First-principles data

rock-salt NbC, phosphorus dissolved at low concentration
functional: r²SCAN
enthalpy of solution of P substituting for C: 1.47 eV
E_sol(P_C) at the solubility limit: 2.50 eV
volume change per P atom substituting for C: 10.2 Å3